Computed values

Fe5Hf6Tc (Immm, orthorhombic) was studied in r2SCAN, where its energy of formation equals -0.20 eV per atom. Within r2SCAN, Co3Mn4 (R-3, rhombohedral) is found to have an energy of formation of -0.16 eV per atom. Within HSE06, YAgBi2S5 (C2/m) is found to have an energy of formation of -0.81 eV per atom. KZnAs (P63/mmc) was studied in r2SCAN, where its energy of formation equals -0.61 eV per atom. Cd8STe7 (P-42m, tetragonal) was studied in r²SCAN+rVV10, where its energy of formation equals -0.54 eV per atom. ScMoO2 (C2/c) was studied in r²SCAN+U+rVV10, where its energy of formation equals -2.60 eV per atom. Ag3(SeO4)F (P-43m) was studied in r2SCAN, where its energy of formation equals -0.66 eV per atom. Within r2SCAN, Co3MnSi4 (R3, rhombohedral) is found to have an energy of formation of -0.41 eV per atom.